Computed values

Within PET-OMat-S (machine-learned potential), Sn$_{5}$PbTe$_{6}$ (space group #12) is found to have a formation energy of -0.31 eV/atom.
Neutral Ar in an interstitial position (Ar$_{\mathrm{i}}$) in VZrO$_{4}$ (space group #12) (cell size N$_{atoms}$ = 36) was studied in HSE06 hybrid DFT, where its largest shift of a host atom equals 0.245 Å.
Within DFT (PBEsol), Nb3FeCu (space group Fmmm) is found to have a density of states within about 0.4 eV of the Fermi level of 1.096 states/eV per atom.
Within DFT (PBEsol), the (010) facet of Cu$_{4}$Au (space group #71) (film 7.1 angstroms in thickness) is found to have a work function of 4.62 eV.